{"formula": "In₂Sc₅N₇", "sg": "C2/m, monoclinic", "xc": "PW91", "remark": "doubtful: it includes the strain energy of another functional's geometry", "ΔEf [eV/atom]": -1.55}